Computed values

crystal & space group & theory & remark & result \\
\hline
hexagonal Cr$_{3}$WN$_{4}$ & No. 187 & r2SCAN & - & max. atomic moment 1.97 μ_B; volume magnetization μ$_{0M}$ 0.00 T; magnitude of the spin polarization at the Fermi level 0.00 %; energy of the lowest non-ferromagnetic order relative to the ferromagnetic state -111 meV per magnetic atom \\
orthorhombic Co$_{2}$GeO$_{5}$ & No. 58 & r²SCAN+U & - & max. atomic moment 1.75 μ_B; volume magnetization μ$_{0M}$ 0.25 T; energy of the lowest non-ferromagnetic order relative to the ferromagnetic state 5 meV per magnetic atom \\
LaAuRuO4 & Pmc21 & r2SCAN & - & max. atomic moment 0.87 μ_B; volume magnetization μ$_{0M}$ 0.00 T; energy of the lowest non-ferromagnetic order relative to the ferromagnetic state -191 meV per magnetic atom \\
tetragonal V$_{2}$Si & No. 140 & r2SCAN & the magnetic order is undecided & max. atomic moment 0.25 μ_B; volume magnetization μ$_{0M}$ 0.17 T; magnitude of the spin polarization at the Fermi level 16 %; energy of the lowest non-ferromagnetic order relative to the ferromagnetic state 1.5 meV per magnetic atom \\